Calculated properties

When zb-Al₀.₈₃Sc₀.₁₇N:Ga with Ga on 33.3% of cation sites (fully relaxed, single Al₂₄Ga₁₆Sc₈N₄₈ SQS) is calculated with r2SCAN+rVV10, the effective CN of Ga is 4.0, the average bond length lav of Ga is 1.954 Å, the effective CN of Sc is 4.0, the average bond length lav of Sc is 2.062 Å, the effective CN of Al is 4.0 and the average bond length lav of Al is 1.901 Å.
When layered hexagonal Al₀.₇₅Sc₀.₂₅N doped with 50 cat% Ga, held flat (fully relaxed, single Ga₂₄Sc₁₂Al₁₂N₄₈ SQS) is calculated with r2SCAN+rVV10, the effective CN of Ga is 4.1, the average bond length lav of Ga is 1.992 Å, the effective CN of Al is 4.3, the average bond length lav of Al is 1.963 Å, the effective CN of Sc is 4.7 and the average bond length lav of Sc is 2.116 Å.
When rs-GaN with 2.08 cation% B (fully relaxed, single Ga₄₇BN₄₈ SQS) is calculated with r2SCAN+rVV10, the effective CN of Ga is 5.9, the average bond length lav of Ga is 2.100 Å, the effective CN of B is 3.0, the average bond length lav of B is 1.489 Å, the effective CN of N is 5.5 and the average bond length lav of N is 2.060 Å.
We ran r2SCAN+rVV10 on zb-Ga₀.₇₅Sc₀.₂₅N:Lu with Lu on 12.5% of cation sites (fully relaxed, single Ga₃₀Sc₁₂Lu₆N₄₈ SQS) and found that its effective CN of Ga is 4.0, its average bond length lav of Ga is 1.969 Å, its effective CN of Sc is 4.0, its average bond length lav of Sc is 2.078 Å, its effective CN of Lu is 4.0 and its average bond length lav of Lu is 2.156 Å.
We ran r2SCAN+rVV10 on layered h-GaN (constrained flat) doped with 8.33 cat.% Be and with O on 8.33% of the anion sites (fully relaxed, single Ga₄₄Be₄N₄₄O₄ SQS) and found that its effective CN of Ga is 3.6, its average bond length lav of Ga is 1.929 Å, its effective CN of Be is 3.0, its average bond length lav of Be is 1.695 Å, its effective CN of N is 3.4 and its average bond length lav of N is 1.904 Å.
We ran r2SCAN+rVV10 on Sc-doped wurtzite GaN with Sc on 8.33% of cation sites (fully relaxed, single Ga₄₄Sc₄N₄₈ SQS) and found that its effective CN of Ga is 4.0, its average bond length lav of Ga is 1.948 Å, its effective CN of Sc is 4.0, its average bond length lav of Sc is 2.063 Å, its effective CN of N is 4.0 and its average bond length lav of N is 1.955 Å.
We ran r2SCAN+rVV10 on Mg/Hf co-doped rocksalt GaN with 16.7% Mg and 16.7% Hf on the cation sites (fully relaxed, single Ga₃₂Mg₈Hf₈N₄₈ SQS) and found that its effective CN of Ga is 5.8, its average bond length lav of Ga is 2.125 Å, its effective CN of Hf is 5.9, its average bond length lav of Hf is 2.171 Å, its effective CN of Mg is 5.9 and its average bond length lav of Mg is 2.191 Å.
When Ge-substituted GaN in the zinc blende structure, 12.5% of cation sites, charge-balanced by empty cation sites (4.17% of cation sites) (fully relaxed, single Ga₄₀Ge₆N₄₈ SQS) is calculated with r2SCAN+rVV10, the effective CN of Ga is 3.9, the average bond length lav of Ga is 1.940 Å, the effective CN of Ge is 3.9, the average bond length lav of Ge is 1.867 Å, the effective CN of N is 3.8 and the average bond length lav of N is 1.929 Å.
We ran r2SCAN+rVV10 on layered hexagonal (held flat) Ga0.75Sc0.25N with La on 8.33% of the cation sites (stress-free, one quasi-random Ga32Sc12La4N48 cell) and found that its effective CN of Ga is 3.8, its average bond length lav of Ga is 1.990 Å, its effective CN of La is 4.7, its average bond length lav of La is 2.350 Å, its effective CN of Sc is 4.4 and its average bond length lav of Sc is 2.125 Å.
When Sc-doped wurtzite GaN with Sc on 16.7% of cation sites ((0001) layer biaxially strained by 0%, one Ga₄₀Sc₈N₄₈ quasirandom cell, no configurational averaging) is calculated with r2SCAN+rVV10, the effective CN of Ga is 4.0, the average bond length lav of Ga is 1.952 Å, the effective CN of Sc is 4.0, the average bond length lav of Sc is 2.069 Å, the effective CN of N is 3.9 and the average bond length lav of N is 1.966 Å.
When wurtzite GaN with Zn on 8.33% of the cation sites and Ge on 8.33% of the cation sites (stress-free, one quasi-random Ga40Zn4Ge4N48 cell) is calculated with r2SCAN+rVV10, the effective CN of Ga is 3.9, the average bond length lav of Ga is 1.941 Å, the effective CN of Zn is 4.0, the average bond length lav of Zn is 2.014 Å, the effective CN of Ge is 4.0 and the average bond length lav of Ge is 1.882 Å.
We ran r2SCAN+rVV10 on zinc blende GaN with B on 12.5% of the cation sites (stress-free, one quasi-random Ga42B6N48 cell) and found that its effective CN of Ga is 4.0, its average bond length lav of Ga is 1.936 Å, its effective CN of B is 3.9, its average bond length lav of B is 1.644 Å, its effective CN of N is 3.6 and its average bond length lav of N is 1.863 Å.
When wurtzite GaN with Ca on 33.3% of the cation sites and Ta on 16.7% of the cation sites (stress-free, one quasi-random Ga24Ca16Ta8N48 cell) is calculated with r2SCAN+rVV10, the effective CN of Ga is 3.6, the average bond length lav of Ga is 1.952 Å, the effective CN of Ta is 3.9, the average bond length lav of Ta is 1.956 Å, the effective CN of Ca is 3.9 and the average bond length lav of Ca is 2.300 Å.
When layered hexagonal (held flat) GaN with Lu on 16.7% of the cation sites (clamped to the wurtzite phase's (0001) plane at +2% biaxial strain, one quasi-random Ga40Lu8N48 cell) is calculated with r2SCAN+rVV10, the effective CN of Ga is 3.2, the average bond length lav of Ga is 1.903 Å, the effective CN of Lu is 4.4, the average bond length lav of Lu is 2.162 Å, the effective CN of N is 3.1 and the average bond length lav of N is 1.926 Å.
We ran r2SCAN+rVV10 on wurtzite GaN with Gd on 41.7% of the cation sites (stress-free, one quasi-random Ga28Gd20N48 cell) and found that its effective CN of Ga is 3.9, its average bond length lav of Ga is 1.982 Å, its effective CN of Gd is 4.0, its average bond length lav of Gd is 2.266 Å, its effective CN of N is 3.5 and its average bond length lav of N is 2.050 Å.
We ran r2SCAN+rVV10 on GaN with the flat-layer hexagonal structure, held unbuckled (coherent with the wurtzite (0001) plane under -2% biaxial strain) and found that its effective CN of Ga is 3.0, its average bond length lav of Ga is 1.797 Å, its effective CN of N is 3.0 and its average bond length lav of N is 1.797 Å.
We ran r2SCAN+rVV10 on B-doped wurtzite GaN with B on 8.33% of cation sites ((0001) layer biaxially strained by -2%, one Ga₄₄B₄N₄₈ quasirandom cell, no configurational averaging) and found that its effective CN of Ga is 4.0, its average bond length lav of Ga is 1.919 Å, its effective CN of B is 3.9, its average bond length lav of B is 1.627 Å, its effective CN of N is 3.7 and its average bond length lav of N is 1.869 Å.
When wurtzite GaN with Mg on 8.33% of the cation sites and Si on 8.33% of the cation sites ((0001) film at -2% biaxial strain, one quasi-random Ga40Mg4Si4N48 cell) is calculated with r2SCAN+rVV10, the effective CN of Ga is 3.9, the average bond length lav of Ga is 1.921 Å, the effective CN of Mg is 4.0, the average bond length lav of Mg is 2.004 Å, the effective CN of Si is 4.0 and the average bond length lav of Si is 1.769 Å.
We ran r2SCAN+rVV10 on Sc-doped wurtzite GaN with Sc on 25% of cation sites ((0001) layer biaxially strained by -2%, one Ga₃₆Sc₁₂N₄₈ quasirandom cell, no configurational averaging) and found that its effective CN of Ga is 4.0, its average bond length lav of Ga is 1.939 Å, its effective CN of Sc is 4.0, its average bond length lav of Sc is 2.057 Å, its effective CN of N is 3.9 and its average bond length lav of N is 1.962 Å.
We ran r2SCAN+rVV10 on wurtzite GaN with 8.33% Mg on the cation sublattice and 8.33% O on the anion sublattice (fully relaxed, single Ga₄₄Mg₄N₄₄O₄ SQS) and found that its effective CN of Ga is 4.0, its average bond length lav of Ga is 1.941 Å, its effective CN of Mg is 4.0, its average bond length lav of Mg is 2.024 Å, its effective CN of N is 4.0 and its average bond length lav of N is 1.943 Å.
When layered hexagonal (held flat) GaN with Gd on 8.33% of the cation sites (clamped to the wurtzite phase's (0001) plane at -2% biaxial strain, one quasi-random Ga44Gd4N48 cell) is calculated with r2SCAN+rVV10, the effective CN of Ga is 3.2, the average bond length lav of Ga is 1.851 Å, the effective CN of Gd is 4.2, the average bond length lav of Gd is 2.236 Å, the effective CN of N is 3.0 and the average bond length lav of N is 1.854 Å.
We ran r2SCAN+rVV10 on zinc-blende-type GaN alloyed with Ca and Si at cation fractions of 4.17% and 4.17%, respectively (fully relaxed, single Ga₄₄Ca₂Si₂N₄₈ SQS) and found that its effective CN of Ga is 4.0, its average bond length lav of Ga is 1.946 Å, its effective CN of Si is 4.0, its average bond length lav of Si is 1.776 Å, its effective CN of Ca is 4.0 and its average bond length lav of Ca is 2.213 Å.
We ran r2SCAN+rVV10 on wurtzite-structure GaN containing 8.33 at.% calcium and 8.33 at.% hafnium relative to total cations ((0001) layer biaxially strained by 0%, one Ga₄₀Ca₄Hf₄N₄₈ quasirandom cell, no configurational averaging) and found that its effective CN of Ga is 3.9, its average bond length lav of Ga is 1.953 Å, its effective CN of Ca is 4.0, its average bond length lav of Ca is 2.264 Å, its effective CN of Hf is 4.1 and its average bond length lav of Hf is 2.057 Å.
We ran r2SCAN+rVV10 on Zn/Hf co-doped rocksalt GaN with 25% Zn and 25% Hf on the cation sites (fully relaxed, single Ga₂₄Zn₁₂Hf₁₂N₄₈ SQS) and found that its effective CN of Ga is 5.7, its average bond length lav of Ga is 2.122 Å, its effective CN of Hf is 5.9, its average bond length lav of Hf is 2.177 Å, its effective CN of Zn is 5.7 and its average bond length lav of Zn is 2.214 Å.
When zb-GaN:B with B on 16.7% of cation sites (fully relaxed, single Ga₄₀B₈N₄₈ SQS) is calculated with r2SCAN+rVV10, the effective CN of Ga is 4.0, the average bond length lav of Ga is 1.932 Å, the effective CN of B is 3.8, the average bond length lav of B is 1.644 Å, the effective CN of N is 3.5 and the average bond length lav of N is 1.842 Å.
When GaN in the zinc blende structure with zinc occupying 2.08% of the cation sites and oxygen 2.08% of the anion sites (fully relaxed, single Ga₄₇ZnN₄₇O SQS) is calculated with r2SCAN+rVV10, the effective CN of Ga is 4.0, the average bond length lav of Ga is 1.943 Å, the effective CN of Zn is 3.8, the average bond length lav of Zn is 2.001 Å, the effective CN of N is 4.0 and the average bond length lav of N is 1.943 Å.
We ran r2SCAN+rVV10 on layered hexagonal Ga₀.₇₅Sc₀.₂₅N doped with 25 cat% Al, held flat (fully relaxed, single Ga₂₄Sc₁₂Al₁₂N₄₈ SQS) and found that its effective CN of Ga is 4.1, its average bond length lav of Ga is 1.996 Å, its effective CN of Al is 4.3, its average bond length lav of Al is 1.960 Å, its effective CN of Sc is 4.7 and its average bond length lav of Sc is 2.118 Å.
We ran r2SCAN+rVV10 on zb-GaN:B with B on 8.33% of cation sites (fully relaxed, single Ga₄₄B₄N₄₈ SQS) and found that its effective CN of Ga is 4.0, its average bond length lav of Ga is 1.938 Å, its effective CN of B is 3.9, its average bond length lav of B is 1.647 Å, its effective CN of N is 3.7 and its average bond length lav of N is 1.890 Å.
When rock salt GaN with Zn on 4.17% of the cation sites and Hf on 4.17% of the cation sites (stress-free, one quasi-random Ga44Zn2Hf2N48 cell) is calculated with r2SCAN+rVV10, the effective CN of Ga is 5.9, the average bond length lav of Ga is 2.108 Å, the effective CN of Hf is 6.0, the average bond length lav of Hf is 2.169 Å, the effective CN of Zn is 6.0 and the average bond length lav of Zn is 2.194 Å.
When Hf₀.₅Zr₀.₅O₂ in the polar orthorhombic Pca2_1 structure with Y replacing 3.12% and Ga replacing 3.12% of the cations, charge-balanced by vacancies on 1.56% of the O sites (fully relaxed, single Hf₁₅Zr₁₅YGaO₆₃ SQS) is calculated with r2SCAN+rVV10, the effective CN of Ga is 4.4, the average bond length lav of Ga is 1.941 Å, the effective CN of O is 3.4 and the average bond length lav of O is 2.132 Å.
We ran r2SCAN+rVV10 on wurtzite-structure GaN containing 16.7 at.% zinc and 16.7 at.% silicon relative to total cations (fully relaxed, single Ga₃₂Zn₈Si₈N₄₈ SQS) and found that its effective CN of Ga is 3.9, its average bond length lav of Ga is 1.935 Å, its effective CN of Zn is 3.9, its average bond length lav of Zn is 2.007 Å, its effective CN of Si is 3.9 and its average bond length lav of Si is 1.772 Å.
When wurtzite GaN with Ca on 16.7% of the cation sites and Hf on 16.7% of the cation sites ((0001) film at +2% biaxial strain, one quasi-random Ga32Ca8Hf8N48 cell) is calculated with r2SCAN+rVV10, the effective CN of Ga is 3.9, the average bond length lav of Ga is 1.976 Å, the effective CN of Ca is 4.1, the average bond length lav of Ca is 2.311 Å, the effective CN of Hf is 4.0 and the average bond length lav of Hf is 2.061 Å.